First-principles data

According to isotropic Eliashberg theory in r2SCAN, Ga3Zr [No. 139] has a superconducting temperature by isotropic Eliashberg theory of 0.0 K.
At the Eliashberg theory (on r2SCAN's linear response, with PBEsol's spin-orbit correction) level, GaHfCu2 [No. 225] (spin-orbit: if heavy) shows a superconducting temperature by isotropic Eliashberg theory of 0.3 K, a superconducting temperature by anisotropic Eliashberg theory in r2SCAN, with any correction for spin-orbit coupling of 0.3 K, an electron-phonon coupling λ of 0.42, a logarithmic mean energy of the phonons that couple in r2SCAN, with any correction for spin-orbit coupling of 9.6 meV, a Sommerfeld coefficient γ in r2SCAN, with any correction for spin-orbit coupling of 3.65 mJ/(mol K²) and a London penetration depth without defects of 40 nm.
At the isotropic Eliashberg theory in r2SCAN level, Al5Zr4 [No. 139] shows a superconducting temperature by isotropic Eliashberg theory of 1.2 K.
At the isotropic Eliashberg theory in r2SCAN level, Zr2Mo2C3 [C2/m] (spin-orbit: if heavy) shows a superconducting temperature by isotropic Eliashberg theory of 1.9 K.
At the isotropic Eliashberg theory in r2SCAN level, CuY2Se [No. 63] shows a superconducting temperature by isotropic Eliashberg theory of 0.0 K.
According to isotropic Eliashberg theory in r2SCAN, hexagonal Y3Ge5 [No. 190] has a superconducting temperature by isotropic Eliashberg theory of 0.0 K.
At the isotropic Eliashberg theory in r2SCAN level, Sc5SeS4 [No. 166] shows a superconducting temperature by isotropic Eliashberg theory of 7.9 K.
According to isotropic Eliashberg theory in r2SCAN, CuNi2Si4 [No. 166] has a superconducting temperature by isotropic Eliashberg theory of 0.0 K.
At the isotropic Eliashberg theory in r2SCAN level, Mo3Si4 [No. 139] shows a superconducting temperature by isotropic Eliashberg theory of 0.0 K.
According to isotropic Eliashberg theory in r2SCAN, thiospinel Rh2CuS4 has a superconducting temperature by isotropic Eliashberg theory of 3.1 K. Measurements on it find a superconducting temperature of 4.8 K.
According to isotropic Eliashberg theory in PBEsol, In4LaCa3 [No. 166] has a superconducting temperature by isotropic Eliashberg theory of 0.6 K.
At the isotropic Eliashberg theory in PBEsol level, shandite-type In2Ni3S2 shows a superconducting temperature by isotropic Eliashberg theory of 0.0 K.
According to Eliashberg theory (on r2SCAN's linear response, with PBEsol's spin-orbit correction), ZnZr6Sb2 [No. 189] (spin-orbit: if heavy) has a superconducting temperature by isotropic Eliashberg theory of 0.0 K, a superconducting temperature by anisotropic Eliashberg theory in r2SCAN, with any correction for spin-orbit coupling of 0.0 K, an electron-phonon coupling λ of 0.21, a logarithmic mean energy of the phonons that couple in r2SCAN, with any correction for spin-orbit coupling of 15.8 meV, a Sommerfeld coefficient γ in r2SCAN, with any correction for spin-orbit coupling of 10.92 mJ/(mol K²) and a product of λ and the phonons' mean square energy in r2SCAN, with any correction for spin-orbit coupling of 68 meV².
At the isotropic Eliashberg theory in r2SCAN level, Zn3Pm [No. 194] shows a superconducting temperature by isotropic Eliashberg theory of 2.4 K.
According to isotropic Eliashberg theory in r2SCAN, ZnY2S [No. 63] has a superconducting temperature by isotropic Eliashberg theory of 1.0 K.
At the isotropic Eliashberg theory in PBEsol level, MAX-phase Ti2GeC shows a superconducting temperature by isotropic Eliashberg theory of 0.0 K. Experiment gives Ti2GeC (P63/mmc) a superconducting temperature of 9.8 K (electrical resistance).
At the Eliashberg theory (on r2SCAN's linear response, with PBEsol's spin-orbit correction) level, In4Au3K [No. 12] (spin-orbit: if heavy) shows a superconducting temperature by isotropic Eliashberg theory of 1.6 K, a superconducting temperature by anisotropic Eliashberg theory in r2SCAN, with any correction for spin-orbit coupling of 1.7 K, an electron-phonon coupling λ of 0.79, a logarithmic mean energy of the phonons that couple in r2SCAN, with any correction for spin-orbit coupling of 4.5 meV, a Sommerfeld coefficient γ in r2SCAN, with any correction for spin-orbit coupling of 11.94 mJ/(mol K²) and a London penetration depth without defects in r2SCAN, with any correction for spin-orbit coupling of 50 nm.
At the isotropic Eliashberg theory in r2SCAN level, aluminum shows a superconducting temperature by isotropic Eliashberg theory of 0.3 K. In experiments on it, the superconducting temperature is 1.175 K (bulk).
According to isotropic Eliashberg theory in r2SCAN, Al3Zn3Ti2 [No. 47] has a superconducting temperature by isotropic Eliashberg theory of 0.0 K.
According to isotropic Eliashberg theory in r2SCAN, Li5CuAl2 [Pbam] has a superconducting temperature by isotropic Eliashberg theory of 1.1 K.
At the isotropic Eliashberg theory in PBEsol level, Zn3NiY3Ge2 [No. 189] shows a superconducting temperature by isotropic Eliashberg theory of 0.0 K.
According to isotropic Eliashberg theory in r2SCAN, Hf6CN5 [No. 12] has a superconducting temperature by isotropic Eliashberg theory of 3.8 K.
According to isotropic Eliashberg theory in r2SCAN, Sc3SiSe2 [No. 71] (spin-orbit: if heavy) has a superconducting temperature by isotropic Eliashberg theory of 0.0 K.
At the isotropic Eliashberg theory in r2SCAN level, Zr3NbC4 [R-3m] shows a superconducting temperature by isotropic Eliashberg theory of 5.3 K.
According to Eliashberg theory (on r2SCAN's linear response, with PBEsol's spin-orbit correction), Y5Sb4S [R-3m] (spin-orbit: if heavy) has a superconducting temperature by isotropic Eliashberg theory of 0.0 K, a superconducting temperature by anisotropic Eliashberg theory in r2SCAN, with any correction for spin-orbit coupling of 0.0 K, an electron-phonon coupling λ of 0.26, a logarithmic mean energy of the phonons that couple in r2SCAN, with any correction for spin-orbit coupling of 15.2 meV, a Sommerfeld coefficient γ in r2SCAN, with any correction for spin-orbit coupling of 6.35 mJ/(mol K²) and a product of λ and the phonons' mean square energy in r2SCAN, with any correction for spin-orbit coupling of 77 meV².
According to isotropic Eliashberg theory in r2SCAN, Tb4N3 [I4/mmm] has a superconducting temperature by isotropic Eliashberg theory of 0.1 K.
According to isotropic Eliashberg theory in r2SCAN, Cu2PdCa2 [No. 71] has a superconducting temperature by isotropic Eliashberg theory of 0.0 K.
At the isotropic Eliashberg theory in r2SCAN level, GaNb4C3 [No. 194] shows a superconducting temperature by isotropic Eliashberg theory of 0.6 K.
According to Eliashberg theory (on r2SCAN's linear response, with PBEsol's spin-orbit correction), Rh5Pt2 [C2/m] (spin-orbit: if heavy) has a superconducting temperature by isotropic Eliashberg theory of 0.7 K, a superconducting temperature by anisotropic Eliashberg theory in r2SCAN, with any correction for spin-orbit coupling of 0.8 K, an electron-phonon coupling λ of 0.44, a logarithmic mean energy of the phonons that couple in r2SCAN, with any correction for spin-orbit coupling of 18.3 meV, a Sommerfeld coefficient γ in r2SCAN, with any correction for spin-orbit coupling of 32.73 mJ/(mol K²) and a London penetration depth without defects in r2SCAN, with any correction for spin-orbit coupling of 35 nm.
At the isotropic Eliashberg theory in r2SCAN level, TiNb4Mo3 [Pmmm] shows a superconducting temperature by isotropic Eliashberg theory of 4.6 K.
According to isotropic Eliashberg theory in r2SCAN, CoNiSi4 [R-3m] has a superconducting temperature by isotropic Eliashberg theory of 0.0 K.
At the isotropic Eliashberg theory in r2SCAN level, AlZr3N [No. 63] shows a superconducting temperature by isotropic Eliashberg theory of 0.2 K.